DFT results

a single Mo adatom on Cu(111) with Ir in a quarter of its top layer by r2SCAN+rVV10 (remark: this method missed its lab check on metal adatoms; the adatom is metastable, as it's lower once it enters or rearranges the surface; the added element's arrangement is assumed) -> energy of adsorption from the free atom (negative for stable adsorption) -3.383 eV
Cu adatom on Ag(111) by r2SCAN+rVV10 (remark: this method missed its lab check on metal adatoms) -> energy of adsorption from the free atom (negative for stable adsorption) -2.754 eV
lone cobalt adatom on monolayer WS$_2$ by rev-vdW-DF2 (remark: the same calculation in r2SCAN+rVV10 missed its lab check on metal adatoms) -> energy of adsorption from the free atom (negative for stable adsorption) -2.505 eV
single Cu adatom on the Co_0.75Ir_0.25 top layer of Co(0001) by r2SCAN+rVV10 (remark: this method missed its lab check on metal adatoms; the added element's arrangement is assumed) -> energy of adsorption from the free atom (negative for stable adsorption) -3.357 eV
a single Ru adatom on W(110) with Sb in a quarter of its top layer by r2SCAN+rVV10 (remark: this method missed its lab check on metal adatoms; the adatom is metastable, as it's lower once it enters or rearranges the surface; the adatom is partly embedded, or the surface buckles under it; the added element's arrangement is assumed) -> energy of adsorption from the free atom (negative for stable adsorption) -5.809 eV
B adatom on Ru(0001) by PBEsol (remark: not checked against measurements) -> energy of adsorption from the free atom (negative for stable adsorption) -6.828 eV
single Ru adatom on the Mo_0.75Si_0.25 top layer of Mo(110) by RPBE (remark: the same calculation in r2SCAN+rVV10 missed its lab check on metal adatoms; the added element's arrangement is assumed) -> energy of adsorption from the free atom (negative for stable adsorption) -5.487 eV
isolated Ir adatom on Ir(111) with 0.25 ML of Ta substituted into the surface layer by PBEsol (remark: the same calculation in r2SCAN+rVV10 missed its lab check on metal adatoms; the added element's arrangement is assumed) -> energy of adsorption from the free atom (negative for stable adsorption) -6.722 eV